Computed values

According to LAK on r²SCAN geometries, an O atom (bonded to 4 Zn; 3.52 Å from the defect) at an O vacancy holding two H (charge 0; as two H on metals; the missing O was bonded to 1 In and 3 Zn; nearest metals Zn at 1.9 Å, In at 2.0 Å, Zn at 2.1 Å, Zn at 2.9 Å and Zn at 3.1 Å) in amorphous InGaZnO4 of low density (4.75 g/cm³) (remark: such values missed their lab check; a learned potential made the glass) has a ¹⁷O quadrupolar coupling constant C_Q of -3.02 MHz.